Calculated properties

When H_i in amorphous InGaZnO$_{4}$ with a low mass density of 4.75 g/cm³ (168-atom sample no. 6) is calculated with r2SCAN + transition-state theory (remark: a learned potential made the glass; not checked against measurements), the H/D diffusivity ratio, D$_{H}$/D$_{D}$, at 100 °C is 3.7, the H/D diffusivity ratio, D$_{H}$/D$_{D}$, at 200 °C is 2.5, the H/D diffusivity ratio, D$_{H}$/D$_{D}$, at 300 °C is 2.0 and the H/D diffusivity ratio, D$_{H}$/D$_{D}$, at 400 °C is 1.8.